r2SCAN predicts that Sn₂Mg₅Sr (Immm) has a calculated density of 3.50 g/cm^3, an energy relative to the most stable decomposition products of 47 meV/atom, an energy of cohesion of 2.41 eV atom⁻¹ and an electronic DOS g(E_F) of 0.28 per eV per atom. r2SCAN predicts that Al₃Sc₅ (C2/m) has a calculated density of 2.90 g/cm^3, an energy relative to the most stable decomposition products of 54 meV/atom, an energy of cohesion of 4.21 eV atom⁻¹ and an electronic DOS g(E_F) of 1.04 per eV per atom. r2SCAN+rVV10 gives LaLuAl4 (F-43m) a calculated density of 5.65 g/cm^3, an energy relative to the most stable decomposition products of 54 meV/atom, an energy of cohesion of 4.46 eV atom⁻¹ and an electronic DOS g(E_F) of 0.84 per eV per atom. r2SCAN+rVV10 gives CdNa₈ (I4/mmm) a calculated density of 1.64 g/cm^3, an energy relative to the most stable decomposition products of 23 meV/atom, an energy of cohesion of 1.15 eV atom⁻¹ and an electronic DOS g(E_F) of 0.45 per eV per atom. r2SCAN gives BiNaO₂ (C2/c) a calculated density of 7.07 g/cm^3, an energy relative to the most stable decomposition products of -19 meV/atom and an energy of cohesion of 3.74 eV atom⁻¹. r2SCAN predicts that CoNd₂N₃ (Immm) has a calculated density of 7.73 g/cm^3, an energy relative to the most stable decomposition products of -14 meV/atom and an electronic DOS g(E_F) of 0.21 per eV per atom. r2SCAN predicts that PbAg₂GeS₄ (Ama2) has a calculated density of 5.68 g/cm^3, an energy relative to the most stable decomposition products of -1 meV/atom and an energy of cohesion of 3.44 eV atom⁻¹. r2SCAN gives ordered Ge₀.₅Si₀.₅O₂ (P3₁21) a calculated density of 3.49 g/cm^3, an energy relative to the most stable decomposition products of 41 meV/atom and an energy of cohesion of 5.70 eV atom⁻¹. r2SCAN gives pyroxene-type GaBiO₃ a calculated density of 7.77 g/cm^3, an energy relative to the most stable decomposition products of 16 meV/atom and an energy of cohesion of 4.38 eV atom⁻¹. r2SCAN gives ScMn₂O₅ (Cmcm) a calculated density of 4.28 g/cm^3, an energy relative to the most stable decomposition products of 56 meV/atom, an energy of cohesion of 5.64 eV atom⁻¹ and an electronic DOS g(E_F) of 0.13 per eV per atom. r2SCAN gives Al₃Sc₉O₂ (P3̄m1) a calculated density of 3.36 g/cm^3, an energy relative to the most stable decomposition products of 18 meV/atom, an energy of cohesion of 4.95 eV atom⁻¹ and an electronic DOS g(E_F) of 0.62 per eV per atom. r2SCAN+rVV10 gives Sc₂YTe (Cmcm) a calculated density of 5.01 g/cm^3, an energy relative to the most stable decomposition products of 39 meV/atom, an energy of cohesion of 4.56 eV atom⁻¹ and an electronic DOS g(E_F) of 0.76 per eV per atom. r2SCAN gives B20 RuGe a calculated density of 10.08 g/cm^3, an energy relative to the most stable decomposition products of 8 meV/atom and an energy of cohesion of 5.34 eV atom⁻¹. r2SCAN+U gives VCaO₂ (I4₁/amd) a calculated density of 4.34 g/cm^3 and an energy relative to the most stable decomposition products of 64 meV/atom. r2SCAN gives In₄Co₂Sc₃ (P6̄) a calculated density of 6.86 g/cm^3, an energy relative to the most stable decomposition products of 14 meV/atom, an energy of cohesion of 3.86 eV atom⁻¹ and an electronic DOS g(E_F) of 0.42 per eV per atom. r2SCAN+U predicts that Ca4FeAl5Si6O24(OH)2 (Pm) has a calculated density of 3.41 g/cm^3 and an energy relative to the most stable decomposition products of 2 meV/atom. r2SCAN+rVV10 gives AuNb2Se6 (C2/m) a calculated density of 6.98 g/cm^3, an energy relative to the most stable decomposition products of 20 meV/atom, an energy of cohesion of 4.42 eV atom⁻¹ and an electronic DOS g(E_F) of 0.34 per eV per atom. r2SCAN+rVV10 predicts that ordered ZnTe₀.₂Se₀.₈ (P3m1) has a calculated density of 5.43 g/cm^3, an energy relative to the most stable decomposition products of 24 meV/atom and an energy of cohesion of 2.92 eV atom⁻¹. r2SCAN predicts that InZnAg₃ (P2₁/m) has a calculated density of 9.48 g/cm^3, an energy relative to the most stable decomposition products of 21 meV/atom, an energy of cohesion of 2.52 eV atom⁻¹ and an electronic DOS g(E_F) of 0.25 per eV per atom. Experiment gives Cd2P2O7 (P-1) a density of 4.97 g/cm³. r2SCAN+rVV10 predicts that Cd₂P₂O₇ (P1̄) has a calculated density of 5.06 g/cm^3, an energy relative to the most stable decomposition products of -38 meV/atom and an energy of cohesion of 4.87 eV atom⁻¹. r2SCAN gives ZnBa₂Se₃ (Pnma) a calculated density of 5.31 g/cm^3, an energy relative to the most stable decomposition products of -5 meV/atom and an energy of cohesion of 4.07 eV atom⁻¹. Experiment gives Ti3O5 (monoclinic, C2/m) a density of 4.24 g/cm³ (X-ray density). r2SCAN gives Ti₃O₅ (Cmcm) a calculated density of 4.02 g/cm^3, an energy relative to the most stable decomposition products of 5 meV/atom and an electronic DOS g(E_F) of 0.33 per eV per atom. r2SCAN gives InScTe₃ (C2/m) a calculated density of 5.34 g/cm^3, an energy relative to the most stable decomposition products of 62 meV/atom and an energy of cohesion of 3.53 eV atom⁻¹. Measurements on TiFe2O5 (pseudobrookite, Cmcm) find a density of 4.4 g/cm³. r2SCAN predicts that TiFe₂O₅ (Cmc2₁) has a calculated density of 4.40 g/cm^3, an energy relative to the most stable decomposition products of 26 meV/atom and an energy of cohesion of 5.79 eV atom⁻¹.